DFT results

Task: estimate the PET-OMAD-S (machine-learned potential) result for CaSn$_{2}$S$_{3}$ [I4/mmm, #139].
Answer: shear modulus (Hill average) 25.19 GPa, Young's modulus (Hill average) 66.07 GPa, elastic constant C11 96.98 GPa, elastic constant C12 61.45 GPa, elastic constant C13 17.16 GPa and elastic constant C33 140.1 GPa

Q: What does PET-OMAD-S (machine-learned potential) give for Y2Sc2AlN5 [C2/m]?
A: The shear modulus (Hill average) is 122.2 GPa, the Young's modulus (Hill average) is 299.6 GPa, the Poisson's ratio (Hill average) is 0.226, the longitudinal speed of sound in a polycrystal is 8.236 km/s, the transverse speed of sound in a polycrystal is 4.899 km/s and the elastic Debye temperature is 707.3 K.

Task: estimate the MACE-MPA-0 (machine-learned potential) result for HgZn$_{2}$S$_{2}$Se [R3m, #160].
Answer: shear modulus (Hill average) 20.03 GPa, Young's modulus (Hill average) 53.46 GPa, elastic constant C11 76.59 GPa, elastic constant C12 38.61 GPa, elastic constant C13 37.21 GPa and elastic constant C33 110.6 GPa

Q: What does MACE-MPA-0 (machine-learned potential) give for BaAu$_{4}$Bi [F$\bar{4}$3m, #216]?
A: The shear modulus (Hill average) is 13.47 GPa, the Young's modulus (Hill average) is 37.98 GPa, the elastic constant C11 is 88.08 GPa, the elastic constant C12 is 60.70 GPa, the elastic constant C44 is 13.33 GPa and the Poisson's ratio (Hill average) is 0.409.

Q: What does EAM (force field) give for Ag$_{2}$Cu$_{2}$Al [P3m1, #156]?
A: The shear modulus (Hill average) is 31.51 GPa, the Young's modulus (Hill average) is 86.33 GPa, the elastic constant C11 is 163.1 GPa, the elastic constant C12 is 101.6 GPa, the elastic constant C13 is 76.49 GPa and the elastic constant C33 is 161.1 GPa.

Q: What does PET-OMat-S (machine-learned potential) give for HfZr$_{5}$N$_{5}$ [C2/m, #12]?
A: The shear modulus (Hill average) is 118.0 GPa, the Young's modulus (Hill average) is 299.1 GPa, the Poisson's ratio (Hill average) is 0.268, the longitudinal speed of sound in a polycrystal is 6.782 km/s, the transverse speed of sound in a polycrystal is 3.821 km/s and the elastic Debye temperature is 536.0 K.

Q: What does SevenNet-0 (machine-learned potential) give for MnIn [P4/mmm, #123]?
A: The shear modulus (Hill average) is 30.98 GPa, the Young's modulus (Hill average) is 82.40 GPa, the elastic constant C11 is 105.2 GPa, the elastic constant C12 is 51.59 GPa, the elastic constant C13 is 80.05 GPa and the elastic constant C33 is 113.9 GPa.

Q: What does HSE give for MgGa$_{2}$Se$_{2}$Te$_{2}$ [C2, #5]?
A: The shear modulus (Hill average) is 18.60 GPa, the Young's modulus (Hill average) is 46.87 GPa, the Poisson's ratio (Hill average) is 0.260, the longitudinal speed of sound in a polycrystal is 3.489 km/s, the transverse speed of sound in a polycrystal is 1.986 km/s and the elastic Debye temperature is 213.9 K.

Task: estimate the MACE-MPA-0 (machine-learned potential) result for Zr$_{4}$Cu$_{2}$Au$_{2}$AlGa$_{3}$ [Cmm2, #35].
Answer: shear modulus (Hill average) 39.08 GPa, Young's modulus (Hill average) 103.9 GPa, highest zone-centre vibration of the computed cell 263.1 cm⁻¹, energy of mixing from Zr4Au4AlGa3 and Zr4Cu4AlGa3 in the P-43m structure 6.649 meV/atom, Poisson's ratio (Hill average) 0.329 and longitudinal speed of sound in a polycrystal 4.404 km/s

Task: estimate the GGA-PBEsol result for ScIn$_{3}$Ga$_{4}$O$_{12}$ [C2/m, #12].
Answer: shear modulus (Hill average) 77.20 GPa, Young's modulus (Hill average) 203.8 GPa, highest zone-centre vibration of the computed cell 655.2 cm⁻¹, energy of mixing from InGaO3 and ScGaO3 in the P63/mmc structure 8.915 meV/atom, Poisson's ratio (Hill average) 0.320 and longitudinal speed of sound in a polycrystal 6.822 km/s

Task: estimate the optB88-vdW result for RbAuO [I4/mmm, #139].
Answer: shear modulus (Hill average) 16.09 GPa, Young's modulus (Hill average) 42.21 GPa, elastic constant C11 63.40 GPa, elastic constant C12 29.82 GPa, elastic constant C13 19.14 GPa and elastic constant C33 73.76 GPa

Task: estimate the MACE-MPA-0 (machine-learned potential) result for MoNi$_{2}$ [I4/mmm, #139].
Answer: shear modulus (Hill average) 60.93 GPa, Young's modulus (Hill average) 165.3 GPa, elastic constant C11 312.2 GPa, elastic constant C12 92.08 GPa, elastic constant C13 156.5 GPa and elastic constant C33 295.4 GPa